{"formula": "In3SrY2", "sg": "P4/mmm", "xc": "DFT (r2SCAN)", "L* (CIELAB colour)": 81, "CIE a*": 0.00, "CIE b*": -1, "CIELAB chroma C*": 1}
{"formula": "SnTe2", "sg": "P-3m1", "xc": "r²SCAN+rVV10", "L* (CIELAB colour)": 70, "CIE a*": -3, "CIE b*": 8, "CIELAB chroma C*": 9}
{"formula": "AsCa2NNi", "sg": "P4/mmm", "xc": "DFT (r2SCAN)", "L* (CIELAB colour)": 75, "CIE a*": -2, "CIE b*": -1, "CIELAB chroma C*": 2}
{"formula": "Ir2MgY2", "sg": "Immm", "xc": "DFT (r2SCAN)", "L* (CIELAB colour)": 74, "CIE a*": 2, "CIE b*": 2, "CIELAB chroma C*": 3}
{"formula": "Al2HfNi4Ti", "sg": "P-6m2", "xc": "DFT (r2SCAN)", "L* (CIELAB colour)": 77, "CIE a*": -4, "CIE b*": 0.00, "CIELAB chroma C*": 4}
{"formula": "Ni2PdTi2", "sg": "P4/mbm", "xc": "DFT (r2SCAN)", "L* (CIELAB colour)": 77, "CIE a*": 0.00, "CIE b*": -5, "CIELAB chroma C*": 5}
{"formula": "Ag5Al3Sr2", "sg": "Ibam", "xc": "DFT (r2SCAN)", "L* (CIELAB colour)": 85, "CIE a*": 0.00, "CIE b*": 3, "CIELAB chroma C*": 3}
{"formula": "FeRhTaZn", "sg": "F-43m", "xc": "DFT (r2SCAN)", "L* (CIELAB colour)": 76, "CIE a*": 3, "CIE b*": -1, "CIELAB chroma C*": 3}
{"formula": "Au3CuSc2", "sg": "P4mm", "xc": "DFT (r2SCAN)", "L* (CIELAB colour)": 76, "CIE a*": -4, "CIE b*": 2, "CIELAB chroma C*": 4}
{"formula": "Sb4Ti3Zr", "sg": "R3", "xc": "DFT (r2SCAN)", "L* (CIELAB colour)": 74, "CIE a*": 2, "CIE b*": 2, "CIELAB chroma C*": 3}
{"formula": "Pd3Sn2", "sg": "Ibam", "xc": "DFT (r2SCAN)", "L* (CIELAB colour)": 81, "CIE a*": 0.00, "CIE b*": 2, "CIELAB chroma C*": 2}
{"formula": "ScRh3Ge2", "sg": "P63/mmc", "xc": "DFT (r2SCAN)", "L* (CIELAB colour)": 73, "CIE a*": 3, "CIE b*": 1, "CIELAB chroma C*": 3}
{"formula": "Ga2MnSc", "sg": "Cmcm", "xc": "DFT (r2SCAN)", "L* (CIELAB colour)": 79, "CIE a*": 0.00, "CIE b*": 6, "CIELAB chroma C*": 6}
{"formula": "AsGe2Rh3Sc3", "sg": "P-62m", "xc": "DFT (r2SCAN)", "L* (CIELAB colour)": 72, "CIE a*": 2, "CIE b*": -5, "CIELAB chroma C*": 5}
{"formula": "Ba3Pd3Zn8", "sg": "Immm", "xc": "DFT (r2SCAN)", "L* (CIELAB colour)": 78, "CIE a*": 3, "CIE b*": 4, "CIELAB chroma C*": 5}
{"formula": "Ir3MgRh4", "sg": "C2/m", "xc": "DFT (r2SCAN)", "L* (CIELAB colour)": 90, "CIE a*": 0.00, "CIE b*": 3, "CIELAB chroma C*": 3}
{"formula": "LaAu8Bi3", "sg": "R3m", "xc": "DFT (r2SCAN)", "L* (CIELAB colour)": 82, "CIE a*": 0.00, "CIE b*": 2, "CIELAB chroma C*": 2}
{"formula": "SSc5Se4", "sg": "I4/m", "xc": "DFT (r2SCAN)", "L* (CIELAB colour)": 70, "CIE a*": 8, "CIE b*": 46, "CIELAB chroma C*": 47}
{"formula": "Ca2NiSr", "sg": "Cmcm", "xc": "r²SCAN+rVV10", "L* (CIELAB colour)": 84, "CIE a*": -1, "CIE b*": 3, "CIELAB chroma C*": 3}
{"formula": "Ag3TeSe", "sg": "R-3m", "xc": "r²SCAN+rVV10", "L* (CIELAB colour)": 66, "CIE a*": 12, "CIE b*": 6, "CIELAB chroma C*": 13}
{"formula": "AlMg", "sg": "I41/a", "xc": "DFT (r2SCAN)", "L* (CIELAB colour)": 92, "CIE a*": -1, "CIE b*": -1, "CIELAB chroma C*": 1}
{"formula": "Ge2LaMg6", "sg": "P4/mmm", "xc": "DFT (r2SCAN)", "L* (CIELAB colour)": 86, "CIE a*": 1, "CIE b*": 0.00, "CIELAB chroma C*": 1}
{"formula": "Al11IrSr", "sg": "C2/m", "xc": "DFT (r2SCAN)", "L* (CIELAB colour)": 88, "CIE a*": 0.00, "CIE b*": 1, "CIELAB chroma C*": 1}
{"formula": "Ge2MgNi2Y", "sg": "P-3m1", "xc": "DFT (r2SCAN)", "L* (CIELAB colour)": 71, "CIE a*": 1, "CIE b*": 9, "CIELAB chroma C*": 9}
{"formula": "neptunium dihydride", "sg": "Fm-3m", "xc": "DFT (r2SCAN)", "L* (CIELAB colour)": 68, "CIE a*": 2, "CIE b*": 4, "CIELAB chroma C*": 5}
{"formula": "InMg3Zn2", "sg": "Cmmm", "xc": "DFT (r2SCAN)", "L* (CIELAB colour)": 89, "CIE a*": 4, "CIE b*": -6, "CIELAB chroma C*": 7}
{"formula": "Mg4AgGa5", "sg": "P4/mmm", "xc": "DFT (r2SCAN)", "L* (CIELAB colour)": 87, "CIE a*": 1, "CIE b*": -6, "CIELAB chroma C*": 6}
{"formula": "NiRhTa", "sg": "P63/mmc", "xc": "DFT (r2SCAN)", "L* (CIELAB colour)": 75, "CIE a*": -1, "CIE b*": -5, "CIELAB chroma C*": 5}
{"formula": "Cu3GaLa2", "sg": "Fmmm", "xc": "DFT (r2SCAN)", "L* (CIELAB colour)": 81, "CIE a*": 6, "CIE b*": 14, "CIELAB chroma C*": 15}
{"formula": "BaMgPd", "sg": "P4/nmm", "xc": "DFT (r2SCAN)", "L* (CIELAB colour)": 77, "CIE a*": 4, "CIE b*": -3, "CIELAB chroma C*": 5}
{"formula": "Mg2Sn2YZn", "sg": "Pmc21", "xc": "DFT (r2SCAN)", "L* (CIELAB colour)": 80, "CIE a*": 1, "CIE b*": -4, "CIELAB chroma C*": 5}
{"formula": "GeLaRu", "sg": "I4/mmm", "xc": "DFT (r2SCAN)", "L* (CIELAB colour)": 77, "CIE a*": 0.00, "CIE b*": -2, "CIELAB chroma C*": 2}